Within DFT (PBEsol), Li5Ge3Sb in #38 is found to have a magnetization M of 0.0 μB/atom. La4O5Te in #119 was studied in r2SCAN meta-GGA, where its magnetization M equals 0.0 μB/atom. Within r2SCAN meta-GGA, HgB2S2 in #164 is found to have a magnetization M of 0.0 μB/atom. ZnSb2 in #92 was studied in r2SCAN+rVV10, where its magnetization M equals 0.0 μB/atom. Within r2SCAN+U, Sr3WO6 in #62 is found to have a magnetization M of 0.0 μB/atom. Within r2SCAN meta-GGA, Cu3NiSiS5 in #1 is found to have a magnetization M of 0.0 μB/atom. Ba2Mg3PbSb3 in #164 was studied in r2SCAN meta-GGA, where its magnetization M equals 0.0 μB/atom. Zr4Ni4GaGe2As in #121 was studied in r2SCAN meta-GGA, where its magnetization M equals 0.0 μB/atom. Within r2SCAN+rVV10, BaHg2Zn2S5 in P2221 is found to have a magnetization M of 0.0 μB/atom. Within HSE06 hybrid DFT, GeSb4SiO7(BO3)2 in #1 is found to have a magnetization M of 0.0 μB/atom. La5Sb3 in #193 was studied in r2SCAN meta-GGA (remark: the magnetic order is undecided), where its magnetization M equals 0.2 μB/atom. Within r2SCAN meta-GGA, Zn2GaAsS2 in #36 is found to have a magnetization M of 0.0 μB/atom. TlBaAlTa2Si2O12 in #19 was studied in r2SCAN meta-GGA, where its magnetization M equals 0.0 μB/atom. Within r2SCAN meta-GGA, MgNbB4 in Pmmm is found to have a magnetization M of 0.0 μB/atom. Within r2SCAN meta-GGA, HgCd2Ga2As2Se2S in #44 is found to have a magnetization M of 0.0 μB/atom. NaAuSb2 in #33 was studied in HSE06 hybrid DFT, where its magnetization M equals 0.0 μB/atom. HgI2 in #194 was studied in optB86b-vdW, where its magnetization M equals 0.0 μB/atom. Within r2SCAN meta-GGA, CrMnSi4 in #21 (remark: the magnetic order is undecided) is found to have a magnetization M of 0.2 μB/atom. LiAgSe in P63/mmc was studied in r2SCAN+D4, where its magnetization M equals 0.0 μB/atom. Tb3Au5Zn6 in #71 was studied in r2SCAN meta-GGA (remark: 4f moments left out), where its magnetization M equals 0.0 μB/atom. WOCl4 in #79 was studied in r2SCAN+rVV10, where its magnetization M equals 0.0 μB/atom. CaRh2O4 in #62 was studied in r2SCAN meta-GGA, where its magnetization M equals 0.0 μB/atom. Within r2SCAN meta-GGA, LiZr4N5 in #87 is found to have a magnetization M of 0.0 μB/atom. Within HSE06 hybrid DFT, ordered Cd0.8Zn0.2O in #160 is found to have a magnetization M of 0.0 μB/atom.